Computed values

Q: What does DFT-PBE give for rhombohedral HgZnSeTe (R3m)?
A: The lattice parameter a is 4.400 Å, the lattice constant c is 21.44 Å, the ρ_calc is 6.547 g cm⁻³, the nearest-neighbor distance averaged over all atoms is 2.586 Å, the shortest Se nearest-neighbour distance is 2.470 Å and the largest Se–ligand distance in the first coordination shell is 2.717 Å.

Q: What does DFT-PBEsol give for cubic In2TlScBr6 (Fm-3m) (at 8 GPa)?
A: The lattice parameter a is 10.48 Å, the ρ_calc is 5.535 g cm⁻³, the nearest-neighbor distance averaged over all atoms is 2.755 Å and the average distance from the In site to its 12 nearest neighbors is 3.707 Å.

Q: What does DFT (r2SCAN) give for scheelite-type CaMoO4 (I41/a) (-1% biaxial strain in the (001) plane)?
A: The lattice parameter a is 5.174 Å, the lattice constant c is 11.47 Å, the ρ_calc is 4.327 g cm⁻³, the nearest-neighbor distance averaged over all atoms is 1.885 Å, the shortest O nearest-neighbour distance is 1.775 Å and the largest O–ligand distance in the first coordination shell is 1.775 Å.
In the lab, unstrained CaMoO4 (I41/a) shows a = 5.23, c = 11.44 Å. In the lab, unstrained CaMoO4 (powellite, I41/a) shows a density of 4.34 g/cm³ (natural mineral, typical average).

Q: What does DFT-PBEsol give for hexagonal SmCo2Al3 (P6/mmm)?
A: The lattice parameter a is 5.383 Å, the lattice constant c is 3.774 Å, the ρ_calc is 6.123 g cm⁻³, the nearest-neighbor distance averaged over all atoms is 2.555 Å, the shortest Co nearest-neighbour distance is 2.444 Å and the largest Co–ligand distance in the first coordination shell is 2.444 Å.

Task: estimate the DFT (LDA) result for orthorhombic TaNb2C3 (Immm) (+2% biaxial strain in the (001) plane).
Answer: lattice parameter a 3.190 Å, b lattice parameter 4.510 Å, lattice constant c 9.274 Å, ρ_calc 10.03 g cm⁻³, nearest-neighbor distance averaged over all atoms 2.218 Å and shortest Ta nearest-neighbour distance 2.207 Å

Task: estimate the rev-vdW-DF2 result for trigonal GeBi4Te7 (P-3m1) (at 2 GPa).
Answer: lattice parameter a 4.331 Å, lattice constant c 23.48 Å, ρ_calc 7.847 g cm⁻³, nearest-neighbor distance averaged over all atoms 3.054 Å, shortest Ge nearest-neighbour distance 2.982 Å and largest Ge–ligand distance in the first coordination shell 2.982 Å
Measurements on GeBi4Te7 (hexagonal, P-3m1) at ambient pressure find a density of 7.61 g/cm³. Measurements on GeBi4Te7 (trigonal, P-3m1) at ambient pressure find a = 4.351 Å.

Q: What does DFT (LDA) give for CuPt-ordered GaAlAs2 (R3m)?
A: The lattice parameter a is 3.985 Å, the lattice constant c is 19.51 Å, the ρ_calc is 4.577 g cm⁻³, the nearest-neighbor distance averaged over all atoms is 2.439 Å, the shortest Ga nearest-neighbour distance is 2.442 Å and the largest Ga–ligand distance in the first coordination shell is 2.443 Å.

Task: estimate the DFT-PBE result for monoclinic Zr2SnPtS8 (C2/m) (C2/m order with 67% unlike pairs).
Answer: lattice parameter a 12.28 Å, b lattice parameter 7.374 Å, lattice constant c 7.342 Å, ρ_calc 4.479 g cm⁻³ and nearest-neighbor distance averaged over all atoms 2.483 Å

Q: What does PBE+D3(BJ) give for monoclinic Sb8Te3Se9 (Pm)?
A: The lattice parameter a is 11.41 Å, the b lattice parameter is 4.051 Å, the lattice constant c is 11.96 Å, the ρ_calc is 6.208 g cm⁻³, the nearest-neighbor distance averaged over all atoms is 2.726 Å and the β (conventional cell) is 90.30 degrees.

Q: What does DFT-PBE give for orthorhombic Fe7Pd (Cmmm) (-1% uniaxial strain along [100])?
A: The lattice parameter a is 2.877 Å, the b lattice parameter is 4.178 Å, the lattice constant c is 16.30 Å, the ρ_calc is 8.430 g cm⁻³, the nearest-neighbor distance averaged over all atoms is 2.458 Å and the shortest Pd nearest-neighbour distance is 2.536 Å.

Task: estimate the DFT-PBE result for trigonal TiVMoN3 (P3m1).
Answer: lattice parameter a 2.950 Å, lattice constant c 7.546 Å, ρ_calc 6.911 g cm⁻³, nearest-neighbor distance averaged over all atoms 2.093 Å, shortest V nearest-neighbour distance 2.038 Å and largest V–ligand distance in the first coordination shell 2.115 Å

Q: What does DFT-PBE give for hexagonal Co2PtNiP2 (P-62m)?
A: The lattice parameter a is 6.146 Å, the lattice constant c is 6.602 Å, the ρ_calc is 10.00 g cm⁻³ and the nearest-neighbor distance averaged over all atoms is 2.269 Å.

Task: estimate the DFT-PBE result for NaLiPNbS6 (R3).
Answer: lattice parameter a 6.421 Å, lattice constant c 20.57 Å, ρ_calc 2.349 g cm⁻³ and nearest-neighbor distance averaged over all atoms 2.207 Å

Task: estimate the PBE+U result for triclinic Mn3CuP2O9 (P-1).
Answer: lattice parameter a 6.331 Å, b lattice parameter 6.760 Å and lattice constant c 9.419 Å

Q: What does DFT-PBE give for rhombohedral KBiTe2 (R-3m)?
A: The lattice parameter a is 4.597 Å, the lattice constant c is 24.95 Å, the ρ_calc is 5.492 g cm⁻³, the nearest-neighbor distance averaged over all atoms is 3.283 Å, the shortest Bi nearest-neighbour distance is 3.186 Å and the largest Bi–ligand distance in the first coordination shell is 3.186 Å.

Task: estimate the PBE+U result for Ba2MnTl2O6 (I4/mmm).
Answer: lattice parameter a 3.983 Å and lattice constant c 22.95 Å

Q: What does DFT-PBE give for monoclinic Zn2GeSiN4 (P2_1) (+3% biaxial strain in the (100) plane)?
A: The lattice parameter a is 5.306 Å, the b lattice parameter is 5.307 Å, the lattice constant c is 6.598 Å, the ρ_calc is 5.139 g cm⁻³, the nearest-neighbor distance averaged over all atoms is 1.876 Å and the shortest Ge nearest-neighbour distance is 1.884 Å.

Task: estimate the DFT-PBEsol result for Cr4GaAlC2 (P-6m2).
Answer: lattice parameter a 2.826 Å, lattice constant c 12.51 Å, ρ_calc 6.311 g cm⁻³ and nearest-neighbor distance averaged over all atoms 2.117 Å

Q: What does DFT-PBEsol give for hexagonal CaZnAsF (P-6m2) (at 6 GPa)?
A: The lattice parameter a is 4.801 Å, the lattice constant c is 4.403 Å, the ρ_calc is 3.767 g cm⁻³ and the nearest-neighbor distance averaged over all atoms is 2.201 Å.

Task: estimate the DFT (LDA) result for monoclinic CdSc2S4 (C2).
Answer: lattice parameter a 7.839 Å, b lattice parameter 11.16 Å, lattice constant c 5.543 Å, ρ_calc 3.201 g cm⁻³ and nearest-neighbor distance averaged over all atoms 2.426 Å

Q: What does DFT (r2SCAN) give for monoclinic In6PAs2Sb3 (Cm) (-0.5% biaxial strain in the (100) plane)?
A: The lattice parameter a is 5.894 Å, the b lattice parameter is 5.831 Å, the lattice constant c is 18.19 Å, the ρ_calc is 6.559 g cm⁻³, the nearest-neighbor distance averaged over all atoms is 2.773 Å and the shortest In nearest-neighbour distance is 2.644 Å.

Q: What does DFT (LDA) give for orthorhombic Hg2ZnTe3 (Imm2) (+1.5% biaxial strain in the (010) plane)?
A: The lattice parameter a is 4.505 Å, the b lattice parameter is 13.14 Å, the lattice constant c is 6.393 Å, the ρ_calc is 7.455 g cm⁻³, the nearest-neighbor distance averaged over all atoms is 2.675 Å and the shortest Zn nearest-neighbour distance is 2.603 Å.

Task: estimate the DFT-PBE result for orthorhombic MgNd6MnCo (Immm).
Answer: lattice parameter a 9.614 Å, b lattice parameter 9.960 Å and lattice constant c 10.75 Å

Q: What does DFT-PBEsol give for orthorhombic MnFePtNi (Pmmm) (+3% uniaxial strain along [001])?
A: The lattice parameter a is 3.602 Å, the b lattice parameter is 3.623 Å, the lattice constant c is 3.791 Å, the ρ_calc is 12.24 g cm⁻³, the nearest-neighbor distance averaged over all atoms is 2.554 Å and the shortest Pt nearest-neighbour distance is 2.554 Å.